{"formula": "LaPd₂Al₂ intermetallic", "sg": "P4/nmm", "xc": "GGA-PBE", "remark": "doubtful: it includes the strain energy of another functional's geometry", "ΔHf [eV atom⁻¹]": -0.85}
{"formula": "SiGe(100) surface", "sg": "Imm2", "case": "7.9 Å thick hydrogen-passivated film", "xc": "HSE06@PBE", "CBM depth below vacuum [eV]": 3.09}
{"formula": "barium strontium zirconium oxide BaSrZr₂O₆", "sg": "I4̄2m", "xc": "GGA-PBEsol", "CBM effective mass [mₑ]": 0.72}
{"formula": "wurtzite gallium(III) phosphide(101̄0) surface", "sg": "P6₃mc", "case": "slab thickness = 13.3 Å", "lab value": "GaP (F-43m): surface energy = 2 J/m² (single crystal, (111) face, indentation bend fracture)", "xc": "DFT-LDA", "remark": "doubtful: it includes the strain energy of another functional's geometry", "E_surf [J/m^2]": 0.89}
{"formula": "WMo intermetallic", "sg": "Cmmm", "xc": "PET-MAD-S 1.6 (machine-learned potential)", "ΔHf [eV atom⁻¹]": -0.01}
{"formula": "HfSnS4", "sg": "P-3m1", "case": "Nb substituting for Hf, 1 in 4", "xc": "PBE+D3(BJ)", "theoretical HOMO-LUMO gap [eV]": 0.000}
{"formula": "Ga4TeSe2S", "sg": "Cm", "xc": "r2SCAN+D3(BJ)", "remark": "doubtful", "CBM effective mass [mₑ]": 0.18}
{"formula": "cadmium zinc gallium oxide CdZnGa₄O₈", "sg": "F4̄3m", "case": "gallium-site germanium (GeGa), substitution level 1/8", "xc": "DFT-LDA", "remark": "doubtful: it includes the strain energy of another functional's geometry", "substitution energy [eV]": 1.71}
{"formula": "CuC2N2S2", "case": "sheet", "xc": "RPBE", "WF [eV]": 5.39}
{"formula": "rock-salt ZrN", "sg": "Fm-3m", "case": "S substituting for N, 1 in 16", "xc": "revTPSS", "DOS near EF (about ±0.4 eV) [states/eV per atom]": 0.315}
{"formula": "lithium phosphide", "sg": "P6/mmm", "xc": "r2SCAN+D3(BJ)", "hole eff. mass (directional harmonic avg.) [mₑ]": 0.682}
{"formula": "AuCuSn2", "sg": "P-3m1", "case": "(10-10) surface, 14.7 Å film", "xc": "GGA-PBEsol", "E_surf [J/m^2]": 0.82}